When tetragonal Ag2NiSe4V in P-42m, No. 111 is calculated with r2SCAN+rVV10, the Ni–Se nearest-neighbor distance is 2.31 Å, the V–Se nearest-neighbor distance is 2.38 Å and the Ag–Se nearest-neighbor distance is 2.59 Å.
When rhombohedral Br8Hg3Mn in R-3m, No. 166 is calculated with r2SCAN+U+rVV10, the Mn–Br nearest-neighbor distance is 2.72 Å and the Hg–Br nearest-neighbor distance is 2.80 Å.
We ran r2SCAN+rVV10 on monoclinic K3Pa2Se6Tl in C2/m, No. 12 and found that its Pa–Se nearest-neighbor distance is 2.71 Å, its K–Se nearest-neighbor distance is 3.16 Å and its Tl–Se nearest-neighbor distance is 3.20 Å.
When C12H7CeN2O7 in Cc is calculated with r2SCAN+rVV10, the O–H nearest-neighbor distance is 0.97 Å, the C–H nearest-neighbor distance is 1.08 Å, the C–O nearest-neighbor distance is 1.26 Å, the C–N nearest-neighbor distance is 1.34 Å and the Ce–O nearest-neighbor distance is 2.41 Å.
We ran r2SCAN on hexagonal SV in P-6m2, No. 187 and found that its V–S nearest-neighbor distance is 2.39 Å.
We ran r2SCAN+rVV10 on trigonal AgCl8Cs3Hg2 in P-3m1, No. 164 and found that its Hg–Cl nearest-neighbor distance is 2.40 Å, its Ag–Cl nearest-neighbor distance is 2.68 Å and its Cs–Cl nearest-neighbor distance is 3.29 Å.
We ran r2SCAN on tetragonal Mg5Pd4Rh in P4/mmm, No. 123 and found that its Mg–Rh nearest-neighbor distance is 2.68 Å and its Mg–Pd nearest-neighbor distance is 2.71 Å.
When orthorhombic BaCuLaO3 in Cmcm, No. 63 is calculated with r2SCAN, the Cu–O nearest-neighbor distance is 1.79 Å, the La–O nearest-neighbor distance is 2.37 Å and the Ba–O nearest-neighbor distance is 2.53 Å.
We ran r2SCAN+U on monoclinic FeKO4Pd in P2/m, No. 10 and found that its Pd–O nearest-neighbor distance is 2.02 Å, its Fe–O nearest-neighbor distance is 2.04 Å and its K–O nearest-neighbor distance is 2.72 Å.
We ran r2SCAN on monoclinic Cu2HfK2S4 in C2/m, No. 12 and found that its Cu–S nearest-neighbor distance is 2.30 Å, its Hf–S nearest-neighbor distance is 2.58 Å and its K–S nearest-neighbor distance is 3.15 Å.
When hexagonal As3TbZn3 in P6_3/mmc, No. 194 is calculated with r2SCAN, the Zn–As nearest-neighbor distance is 2.37 Å and the Tb–As nearest-neighbor distance is 2.93 Å.
We ran r2SCAN on monoclinic Ga5Pt2Sc5 in C2/m, No. 12 and found that its Pt–Ga nearest-neighbor distance is 2.53 Å, its Sc–Pt nearest-neighbor distance is 2.67 Å, its NN Ga–Ga separation is 2.68 Å and its Sc–Ga nearest-neighbor distance is 2.76 Å.
We ran r2SCAN on orthorhombic BrCl2Li3 in Fdd2, No. 43 and found that its Li–Cl nearest-neighbor distance is 2.36 Å and its Li–Br nearest-neighbor distance is 2.51 Å.
We ran r2SCAN on TaNbZn in Cmme and found that its NN Zn–Zn separation is 2.62 Å, its NN Nb–Nb separation is 2.78 Å and its NN Ta–Ta separation is 2.78 Å.
When orthorhombic FeO6Tl3 in Cmc2_1, No. 36 is calculated with r2SCAN, the Fe–O nearest-neighbor distance is 1.84 Å and the Tl–O nearest-neighbor distance is 2.21 Å.
When orthorhombic GePd2Tb in Pnma, No. 62 is calculated with r2SCAN, the Pd–Ge nearest-neighbor distance is 2.52 Å and the Tb–Ge nearest-neighbor distance is 3.00 Å.
When monoclinic Cs3GeSe3 in C2/m, No. 12 is calculated with r2SCAN+rVV10, the Ge–Se nearest-neighbor distance is 2.38 Å and the Cs–Se nearest-neighbor distance is 3.54 Å.
When rhombohedral Ag3F6Y in R-3c, No. 167 is calculated with r2SCAN, the Y–F nearest-neighbor distance is 2.17 Å and the Ag–F nearest-neighbor distance is 2.25 Å.
When NH4AuI3 in P-1 is calculated with r2SCAN+rVV10, the N–H nearest-neighbor distance is 1.02 Å, the H–I nearest-neighbor distance is 2.60 Å and the Au–I nearest-neighbor distance is 2.64 Å.
When trigonal Bi4Ca3Cu2Zn2 in P-3m1, No. 164 is calculated with r2SCAN+rVV10, the Cu–Bi nearest-neighbor distance is 2.63 Å, the Zn–Bi nearest-neighbor distance is 2.77 Å and the Ca–Bi nearest-neighbor distance is 3.23 Å.
We ran r2SCAN on monoclinic KLiN2Ti in C2/m, No. 12 and found that its Ti–N nearest-neighbor distance is 1.92 Å, its Li–N nearest-neighbor distance is 1.97 Å and its K–N nearest-neighbor distance is 2.79 Å.
When La2Ag4In5 in Immm is calculated with r2SCAN, the Ag–In nearest-neighbor distance is 2.79 Å and the La–Ag nearest-neighbor distance is 3.20 Å.
When triclinic Eu8In3 in P-1, No. 2 is calculated with r2SCAN, the Eu–In nearest-neighbor distance is 3.28 Å.
When KCo5S8 in C2/m is calculated with r2SCAN, the Co–S nearest-neighbor distance is 2.19 Å and the K–S nearest-neighbor distance is 3.18 Å.